{"formula": "diamond (carbon)", "case": "(001) plane strained biaxially by +1%", "observed": "unstrained C (diamond, Fd-3m): smallest direct gap = 7.3 eV (Γ25'v to Γ15c)", "xc": "PBE", "computed smallest direct gap [eV]": 5.307}
{"formula": "Si2GeSn", "sg": "Pm", "case": "(010) plane strained biaxially by +3%", "xc": "r2SCAN", "remark": "without LO-TO splitting", "highest zone-center phonon frequency [cm-1]": 426}
{"formula": "FeBiSbTe4", "case": "sheet", "xc": "PBEsol", "density of states within about 0.2 eV of the Fermi level [states/eV per atom]": 0.780, "spin polarisation near the Fermi level [%]": -52.79, "largest spin moment on one atom [μB]": 2.957}
{"formula": "iridium arsenide IrAs", "sg": "P63/mmc", "xc": "r2SCAN", "density of states within about 0.2 eV of the Fermi level [states/eV per atom]": 0.517, "mean Fermi velocity [10⁵ m/s]": 7.296}
{"formula": "vacancy-ordered double perovskite Rb2WCl6", "sg": "Fm-3m", "case": "-3% biaxial strain in the (111) plane", "xc": "PBEsol", "density of states within about 0.2 eV of the Fermi level [states/eV per atom]": 1.064, "energy relative to the unstrained cell [meV/atom]": 7.020, "mean in-plane stress, positive in tension [GPa]": -1.336}
{"formula": "mercury zinc gallium sulfide HgZnGa4S8", "sg": "C2", "case": "at a pressure of 3 GPa", "xc": "PBE", "hole mass (harmonic mean over directions) [m_e]": 0.435}
{"formula": "barium silver titanium selenide BaAg2TiSe4", "sg": "I222", "case": "(001) plane strained biaxially by -1%", "xc": "PBEsol", "longest distance from Se to its first shell of neighbours [Å]": 2.527, "strain normal to the (001) plane [%]": 1.096}
{"formula": "Mn-Fe-Ni compound MnFeNi6", "sg": "P4/mmm", "xc": "r2SCAN", "remark": "doubtful: it includes the strain energy of another functional's geometry", "formation energy [eV/atom]": -0.2}